Q: What does HSE give for a (110)-oriented Hf2CuGa surface (space group No. 225) (4.6 Å film)?
A: The density of states N(E) averaged over approximately EF ± 0.2 eV is 0.954 states/eV per atom.

Q: What does SevenNet-l3i5 (machine-learned potential) give for a substitutional S impurity at the O site (S_O) in Ca6In2O (space group No. 225) (1 in 4)?
A: The substitutional energy is 2.3 eV.

Q: What does OFR2 give for Hf6PtTe2 (space group P-62m) (remark: doubtful: it includes the strain energy of another functional's geometry)?
A: The formation energy is -0.6 eV/atom.

Q: What does LDA give for Ra2MgF6 (space group No. 139)?
A: The calculated largest spacing between adjacent energy levels near the Fermi level is 6.168 eV and the calculated energy separation between the highest filled and lowest empty states is 6.168 eV.

Q: What does TPSS give for Si substituting for Sb in Pd2InSb (space group P-6m2) (1 in 8) (remark: doubtful: it includes the strain energy of another functional's geometry)?
A: The substitutional energy is 0.4 eV.

Task: estimate the r²SCAN result for a sheet of VSnS2Se2 (space group Pm) (1 layer).
Answer: magnetization M 0.2 μB per atom

Q: What does PET-MAD-S 1.6 (machine-learned potential) give for a substitutional Ga impurity at the Si site (Ga_Si) in LaAu6Si2 (space group No. 123) (1 in 8)?
A: The substitutional energy is -0.1 eV.

Task: estimate the r²SCAN result for Hf3Ir2PdZnIn2 (space group No. 38).
Answer: calculated energy gap 0.0 eV

Q: What does GGA-PBEsol give for Pd4CuIn (space group No. 12)?
A: The density of states N(E) averaged over approximately EF ± 0.2 eV is 0.442 states/eV per atom, the VRH shear modulus G is 48.64 GPa, the E_VRH is 133.6 GPa, the Poisson's ratio (Voigt–Reuss–Hill average) is 0.373, the vL (polycrystal) is 4.617 km s⁻¹ and the transverse acoustic velocity vT in polycrystalline form is 2.076 km s⁻¹.

Q: What does HSE give for La5B2N4O2 (space group No. 2)?
A: The density of states N(E) averaged over approximately EF ± 0.4 eV is 0.197 states/eV per atom.

Q: What does GGA-PBEsol give for ScRhAu2 (space group I4/mmm) (remark: without LO-TO splitting)?
A: The highest optical phonon frequency at Γ is 236 cm⁻¹.

Q: What does LDA give for the (001) surface of NiAu6Cu5 (space group Immm) (6.0 Å film)?
A: The density of states N(E) averaged over approximately EF ± 0.2 eV is 0.466 states/eV per atom.

Q: What does r²SCAN give for Hg substituting for Al in hcp Al (space group P63/mmc) (1 in 48)?
A: The density of states N(E) averaged over approximately EF ± 0.4 eV is 0.397 states/eV per atom.

Q: What does r²SCAN give for a substitutional Pt impurity at the Y site (Pt_Y) in CrB-type yttrium monosilicide (space group No. 63) (6.25% Pt)?
A: The density of states N(E) averaged over approximately EF ± 0.4 eV is 0.491 states/eV per atom.

Task: estimate the r²SCAN result for a substitutional Li impurity at the Ag site (Li_Ag) in AgCu7 (space group No. 69) (1 in 4).
Answer: density of states N(E) averaged over approximately EF ± 0.4 eV 0.286 states/eV per atom

Q: What does MS-PBEl give for a neutral N interstitial in TiTaAl4 (space group Cmcm) (36-atom cell, from the pure elements) (remark: doubtful: it includes the strain energy of another functional's geometry)?
A: The formation energy is -0.4 eV.

Q: What does r²SCAN give for Au12In3Sb (space group No. 42)?
A: The density of states N(E) averaged over approximately EF ± 0.4 eV is 0.281 states/eV per atom.

Task: estimate the MS-PBEl result for a (100)-oriented Ca2MgO3 surface (space group No. 71) (9.7 Å film).
Answer: ionization potential 3.6 eV

Q: What does BEEF-vdW give for HfPd5Zn (space group No. 123)?
A: The density of states N(E) averaged over approximately EF ± 0.4 eV is 0.495 states/eV per atom.

Q: What does GAM give for a (001)-oriented NbCo surface (space group No. 62) (10.0 Å film)?
A: The vacuum work function is 3.9 eV.

Task: estimate the r²SCAN result for the neutral Hf vacancy (V_Hf) in HfRhPdSn (space group No. 216) (32-atom cell).
Answer: average outward breathing displacement of the defect's nearest neighbours 0.121 Å and largest displacement of a host atom 0.163 Å

Task: estimate the HSE result for the neutral F vacancy (V_F) in RuGaF6 (space group No. 148) (32-atom cell, from the pure elements) (remark: doubtful: it includes the strain energy of another functional's geometry).
Answer: formation energy 4.4 eV

Q: What does WC give for TaW (space group No. 2)?
A: The density of states N(E) averaged over approximately EF ± 0.4 eV is 0.703 states/eV per atom.

Task: estimate the r2SCAN+rVV10 result for a (001)-oriented KInS surface (space group No. 63) (6.0 Å film).
Answer: CBM depth below vacuum 2.3 eV

Task: estimate the r²SCAN result for a neutral O vacancy in CdFe2O4 (space group I41/amd) (28-atom cell).
Answer: net spin magnetisation per cell 0.000 Bohr magnetons and maximum site-projected spin moment 4.031 Bohr magnetons

Task: estimate the TM result for a substitutional Ti impurity at the Al site (Ti_Al) in D0c Pt3Al (1 in 8) (remark: doubtful: it includes the strain energy of another functional's geometry).
Answer: substitutional energy -0.9 eV

Q: What does r2SCAN+rVV10 give for Ti2NbMo3 (space group C2)?
A: The density of states N(E) averaged over approximately EF ± 0.4 eV is 0.882 states/eV per atom.

Task: estimate the HSE result for Mg substituting for In (6-fold site) in In2Ga2S3Te (space group Pm) (1 in 8) (remark: doubtful: it includes the strain energy of another functional's geometry).
Answer: substitutional energy -0.1 eV

Task: estimate the r2SCAN+rVV10 result for a substitutional F impurity at the O site (F_O) in NiPtO3 (space group No. 148) (1 in 24) (remark: not the ground state; doubtful).
Answer: calculated largest spacing between adjacent energy levels near the Fermi level 0.818 eV and calculated energy separation between the highest filled and lowest empty states 0.818 eV

Task: estimate the HSE result for a (110)-oriented SrCaGe surface (space group No. 216) (13.0 Å film).
Answer: calculated minimum direct energy gap 0.642 eV

Q: What does r2SCAN+rVV10 give for a (0001)-oriented Pt3In surface (space group No. 194) (4.6 Å film)?
A: The density of states N(E) averaged over approximately EF ± 0.2 eV is 0.988 states/eV per atom.

Task: estimate the GAM result for neutral antisite P on the In sublattice (P_In) (site 1 of 4) in ordered In0.5Ga0.5P (space group No. 160) (48-atom cell).
Answer: net spin magnetisation per cell 0.000 Bohr magnetons and maximum site-projected spin moment 0.000 Bohr magnetons